α-cristobalite SiO2(101) with 4.9 single silanols per nm², C atom (in a molecule with no bond to the surface; bonded to 2 H and 2 C) of intact adsorbed (2,4-dimethylpentadienyl)(ethylcyclopentadienyl)ruthenium, coverage 0.61 per nm² / HSE06 ΔSCF on r2SCAN+rVV10 geometries (remark: not checked against measurements) / core-level C 1s binding-energy shift (relative to C bonded to 2 H and 2 C in gaseous Ru(EtCp)(dmpd)): 0.05 eV
O-precovered Ru(0001) (0.25 ML, hcp sites, 2×2), C atom (bonded to H and 2 C, and to Ru of the surface; C-C 1.42 to 1.51 Å, C-surface Ru 2.17 Å) of intact adsorbed thiophene, adsorbed at an areal density of 0.99/nm² / RPBE ΔSCF on r2SCAN+rVV10 geometries (remark: not checked against measurements; partly dissociated, with a bond stretched by over 18%; a bond of the surface opens) / core-level C 1s binding-energy shift (relative to C bonded to H and 2 C in gaseous thiophene, after adding the adsorbate-free surface's work function): -1.45 eV